Calculated properties

[r2SCAN+rVV10] Si(111), with one CH3 on each top Si atom, etch step (*Si)3Si(CH3) + HF(g) + HF(g) → (*Si)3SiF + CH4(g) + HF(g) (HF replacing CH3, with a second HF as the proton's relay), 1.15 nm² cell (remark: its k-points omit Γ, so the gap may be too wide): calculated thin-slab energy gap before the reaction step, taking surface states into account = 1.38 eV, calculated thin-slab band gap including surface states at the transition state = 1.38 eV, calculated Eg (thin slab with surface states, after the step, any gaseous product desorbed) = 1.37 eV
[HSE06-D3(BJ)//r2SCAN+rVV10] clean AlN(10-10) surface, etch step *NH2 + *NH → *N + NH3(g) (NH3 forming from NH2 and a neighbouring NH; once the site has reacted with 3 HBr), simulation box with 0.93 nm² in-plane area: calculated thin-slab band gap including surface states at the transition state = 3.61 eV, calculated Eg (thin slab with surface states, after the step, any gaseous product desorbed) = 3.25 eV, slab HOMO energy vs. vacuum after reaction, with any gas-phase product removed = -7.44 eV, vacuum-referenced energy of the slab's lowest unoccupied state after reaction and desorption of any volatile product = -4.19 eV
[HSE06-D3(BJ)//r2SCAN+rVV10] bare GaP (110) surface, reaction Zn (adatom) + Ga (top layer) → Zn (top layer) + Ga (adatom) (incorporation of an adatom), simulation box cross-sectional area: 1.25 nm2 (remark: its k-points omit Γ, so the gap may be too wide): calculated gap of the thin slab with its surface states (with Zn as an adatom) = 2.06 eV, highest occupied level of the slab (with Zn as an adatom, relative to vacuum) = -5.53 eV, lowest unoccupied level of the slab (with Zn as an adatom, relative to vacuum) = -3.46 eV, calculated gap of the thin slab with its surface states (with Zn in the top layer, and the Ga atom that it displaced as an adatom nearby) = 2.24 eV, highest occupied level of the slab (with Zn in the top layer, and the Ga atom that it displaced as an adatom nearby, relative to vacuum) = -5.68 eV, lowest unoccupied level of the slab (with Zn in the top layer, and the Ga atom that it displaced as an adatom nearby, relative to vacuum) = -3.44 eV
[HSE06-D3(BJ)//r2SCAN+rVV10] GaN(10-10) surface with one NH2 on every surface Ga atom and one H on every surface N atom, etch step *Ga + *NH + HF(g) + HF(g) → *Ga-F + *NH-H + HF(g) (HF splitting its H-F bond over Ga and NH, with a second HF as the proton's relay), simulation box with 0.99 nm² in-plane area (remark: other bonds change too; the saddle covers only a later part of the step; the saddle may be that of another motion): calculated thin-slab band gap including surface states at the transition state = 3.59 eV
[HSE06-D3(BJ)//r2SCAN+rVV10] (-111) surface of monoclinic HfO2, hydroxylated with 2.3 terminal and 2.3 bridging OH per nm², reaction O-H* + GeBr4 → O-GeBr3* + HBr (first ligand exchange), simulation box cross-sectional area: 1.31 nm2: calculated E_LUMO − E_HOMO of the thin slab before the step (surface states counted) = 5.93 eV, highest occupied orbital energy E_HOMO of the unreacted slab (vacuum level at zero) = -7.75 eV, slab LUMO energy relative to vacuum before the reaction step = -1.82 eV
[HSE06-D3(BJ)//r2SCAN+rVV10] hydrogen-passivated Si0.5Ge0.5(100)-2×1 surface with a single H bonded to every dimer atom, etch step H2O2(g) → H2O (near the surface, with no covalent bond to it) + O (on a further Si and a further Si), with the surface's Si-Si parted (the first reaction of H2O2 near the Si-Ge back bond of (*Ge)2(*GeH)SiH), near the site: one Ge that starts bonded to Si at 2.39, Si at 2.40, Si at 2.44 and Ge at 2.45 Å, 1.22 nm² cell (remark: its k-points omit Γ, so the gap may be too wide; one random arrangement of the alloy): calculated thin-slab energy gap before the reaction step, taking surface states into account = 2.07 eV, slab valence band maximum (VBM) including surface states, relative to vacuum, before reaction = -5.27 eV, lowest unoccupied level of the slab relative to the vacuum level before reaction = -3.20 eV, calculated thin-slab band gap including surface states at the transition state = 1.42 eV, calculated energy gap Eg of the thin slab with its surface states after reaction, before product desorption = 2.13 eV
[HSE06-D3(BJ)//r2SCAN+rVV10] H-covered 4H-SiC(000-1), reaction NH2(g) + H* → NH3(g) (abstraction by a radical) at a surface C atom, 0.98 nm² cell (remark: its k-points omit Γ, so the gap may be too wide): calculated E_LUMO − E_HOMO of the thin slab before the step (surface states counted) = 3.81 eV, highest occupied orbital energy E_HOMO of the unreacted slab (vacuum level at zero) = -4.56 eV, slab LUMO energy relative to vacuum before the reaction step = -0.75 eV, calculated band gap of the thin slab at the transition state (surface states included) = 1.64 eV, calculated post-reaction bandgap of the thin slab with surface states included and any volatile product desorbed = 1.94 eV, energy of the slab's highest occupied state with respect to vacuum after reaction and desorption of any gaseous byproduct = -4.64 eV
[HSE06-D3(BJ)//r2SCAN+rVV10] hydrogen-passivated Ge(100)-2×1 surface with one hydrogen atom on each dimer atom, etch step (*Ge)2(*GeH)Ge(CH3) + H2O(g) → (*Ge)2Ge(CH3)(OH) + *GeH2 (H2O breaking the Ge-Ge dimer bond), simulation box with 1.28 nm² in-plane area (remark: its k-points omit Γ, so the gap may be too wide): calculated thin-slab energy gap before the reaction step, taking surface states into account = 1.75 eV, slab valence band maximum (VBM) including surface states, relative to vacuum, before reaction = -4.97 eV, lowest unoccupied level of the slab relative to the vacuum level before reaction = -3.23 eV, calculated thin-slab band gap including surface states at the transition state = 1.68 eV, calculated energy gap Eg of the thin slab with its surface states after reaction, before product desorption = 1.86 eV
[HSE06-D3(BJ)//r2SCAN+rVV10] α-cristobalite SiO2(101) surface with 4.9 single silanol groups/nm², reaction O-SiH2Me* + H2O → O-SiHMe(OH)* + H2 (co-reactant's ligand exchange; following O-H* + SiH3Me → O-SiH2Me* + H2; the grafted Si is bonded to one O of the surface), simulation box cross-sectional area: 1.63 nm2: calculated E_LUMO − E_HOMO of the thin slab before the step (surface states counted) = 7.32 eV, highest occupied orbital energy E_HOMO of the unreacted slab (vacuum level at zero) = -8.61 eV, slab LUMO energy relative to vacuum before the reaction step = -1.29 eV, calculated band gap of the thin slab at the transition state (surface states included) = 5.96 eV, calculated post-reaction bandgap of the thin slab with surface states included and any volatile product desorbed = 7.30 eV, energy of the slab's highest occupied state with respect to vacuum after reaction and desorption of any gaseous byproduct = -8.54 eV
[HSE06-D3(BJ)//r2SCAN+rVV10] pristine α-Al2O3(1-102), etch step CH3Cl(g) → CH3 (on 1 O) + Cl (on 1 Al) (CH3Cl breaking its C-Cl bond), simulation box with 1.22 nm² in-plane area: calculated thin-slab energy gap before the reaction step, taking surface states into account = 5.74 eV, slab valence band maximum (VBM) including surface states, relative to vacuum, before reaction = -7.38 eV, lowest unoccupied level of the slab relative to the vacuum level before reaction = -1.64 eV, calculated thin-slab band gap including surface states at the transition state = 4.76 eV, calculated energy gap Eg of the thin slab with its surface states after reaction, before product desorption = 5.31 eV
[HSE06-D3(BJ)//r2SCAN+rVV10] β-Si3N4(10-10) with a mixed termination of 4.5 NH2 nm⁻² and 4.5 NH nm⁻², etch step (*N)Si(OH)3 + H2O(g) → *NH + Si(OH)4(g) (H2O breaking the last Si-N back bond, with a neighbouring group of the surface as the proton's relay; once the site has reacted with 2 H2O; the site also has a dative bond to *NH2), simulation box with 1.32 nm² in-plane area (remark: other bonds change too): calculated Eg (thin slab with surface states, after the step, any gaseous product desorbed) = 4.54 eV, slab HOMO energy vs. vacuum after reaction, with any gas-phase product removed = -5.44 eV, vacuum-referenced energy of the slab's lowest unoccupied state after reaction and desorption of any volatile product = -0.90 eV
[HSE06-D3(BJ)//r2SCAN+rVV10] bixbyite Y2O3(111) fluorinated to 9.3 F nm⁻², etch step *YF2 + HF(g) → *YF2-F + H (on 1 O) (HF splitting its H-F bond), before the step the site Y has bonds of 2.20, 2.22, 2.28 and 2.33 (to O) and 2.29 and 2.38 Å (to F), 1.94 nm² slab cell (remark: one edge is a state of the slab's back; the surface has many forms, and lower ones may exist): calculated thin-slab energy gap before the reaction step, taking surface states into account = 4.44 eV, slab valence band maximum (VBM) including surface states, relative to vacuum, before reaction = -6.30 eV, lowest unoccupied level of the slab relative to the vacuum level before reaction = -1.87 eV, calculated energy gap Eg of the thin slab with its surface states after reaction, before product desorption = 4.43 eV
[HSE06-D3(BJ)//r2SCAN+rVV10] hydrogen-covered Si(001) (2×1 reconstruction, lateral strain −3.0%), neutral Ga atom on Si's site, simulation box cross-sectional area: 2.22 nm2 (remark: its electronic state is in doubt; its k-points omit Γ, so the gap may be too wide): calculated gap of the thin slab with its surface states (with Ga in the fourth atomic layer (between the dimer rows)) = 0.23 eV, highest occupied level of the slab (with Ga in the fourth atomic layer (between the dimer rows), relative to vacuum) = -5.06 eV, lowest unoccupied level of the slab (with Ga in the fourth atomic layer (between the dimer rows), relative to vacuum) = -4.84 eV, calculated gap of the thin slab with its surface states (with Ga in the fourth atomic layer (under a dimer row)) = 0.24 eV, highest occupied level of the slab (with Ga in the fourth atomic layer (under a dimer row), relative to vacuum) = -5.07 eV, lowest unoccupied level of the slab (with Ga in the fourth atomic layer (under a dimer row), relative to vacuum) = -4.83 eV
[r2SCAN+rVV10] wurtzite ZnO(0001), fluorinated, bridging F at 5.6 nm⁻², etch step *ZnF + *O + HF(g) + H2O(g) → *ZnF-F + *O-H + H2O(g), where F is shared with Zn and Zn (HF splitting its H-F bond over ZnF and O, with H2O as the proton's relay), 1.08 nm² cell, site where one oxygen atom initially has bonds of 1.94, 2.01, 2.04 and 2.05 Å to zinc (remark: the polar slab has an unscreened field): calculated thin-slab energy gap before the reaction step, taking surface states into account = 1.59 eV, calculated Eg (thin slab with surface states, after the step, any gaseous product desorbed) = 1.63 eV
[HSE06-D3(BJ)//r2SCAN+rVV10] amorphous InGaZnO4 with 6.9 × 10¹⁴ OH groups/cm², reaction O-H* + O-TaCl4* → (O)2TaCl3* + HCl (later ligand exchange; following O-H* + TaCl5 → O-TaCl4* + HCl; the grafted Ta is bonded to one O and one OH of the surface), simulation box cross-sectional area: 1.16 nm2 (remark: one patch of a glass that a learned potential made): calculated E_LUMO − E_HOMO of the thin slab before the step (surface states counted) = 2.96 eV, highest occupied orbital energy E_HOMO of the unreacted slab (vacuum level at zero) = -7.37 eV, slab LUMO energy relative to vacuum before the reaction step = -4.41 eV, calculated band gap of the thin slab at the transition state (surface states included) = 3.00 eV, calculated post-reaction bandgap of the thin slab with surface states included and any volatile product desorbed = 2.95 eV, energy of the slab's highest occupied state with respect to vacuum after reaction and desorption of any gaseous byproduct = -7.43 eV
[r2SCAN+rVV10] clean InAs(110) surface, etch step *InBr2 + HBr(g) → *InBr2-Br + H (on 1 Br) (HBr splitting its H-Br bond; once the site has reacted with 2 HBr), simulation box with 1.57 nm² in-plane area (remark: its k-points omit Γ, so the gap may be too wide; the reference surface relaxed to a lower form; the saddle covers only a later part of the step; the site starts with other ligands than the equation's): calculated thin-slab band gap including surface states at the transition state = 1.53 eV